DFT results

PBEsol+DMFT gives rhombohedral VMoS2Te2 (R3m, No. 160) a maximum dynamically screened moment of a d shell in the paramagnetic state of 0.665 μB, a maximum instantaneous local moment of a d shell of 1.929 μB and a quasiparticle mass enhancement of 1.623.